CeNi(BO3)2 [R-3] by r²SCAN+U => E$_{form}$ -2.70 eV atom⁻¹
chalcopyrite BeGeP$_{2}$ by DFT-r2SCAN => E$_{form}$ -0.34 eV atom⁻¹
VTiScO$_{4}$ [P4$_{1}$22] by r²SCAN+U => E$_{form}$ -3.11 eV atom⁻¹
BeNa$_{2}$B$_{2}$O$_{5}$ [C2/c] by DFT-r2SCAN => E$_{form}$ -2.56 eV atom⁻¹
Ca$_{3}$BO$_{3}$As [P6$_{3}$/mmc] by DFT-r2SCAN => E$_{form}$ -2.63 eV atom⁻¹
SnAsSe [C2/m] by r²SCAN+rVV10 => E$_{form}$ -0.21 eV atom⁻¹
PdV2O6 [C2/c] by DFT-HSE06 => E$_{form}$ -1.95 eV atom⁻¹
Tb$_{5}$AsS$_{5}$ [C2/m] by DFT-r2SCAN => E$_{form}$ -2.29 eV atom⁻¹
cubic TiSrO$_{3}$ by DFT-r2SCAN => E$_{form}$ -3.45 eV atom⁻¹ [measured: formation enthalpy = -400.9 kcal/mol (298 K)]
B20 RuGe by DFT-r2SCAN => E$_{form}$ -0.27 eV atom⁻¹
Li2CrF6 [P21/c] by r²SCAN+U => E$_{form}$ -2.95 eV atom⁻¹
ScCo3B2 [P6/mmm], no spin by DFT-r2SCAN => E$_{form}$ -0.45 eV atom⁻¹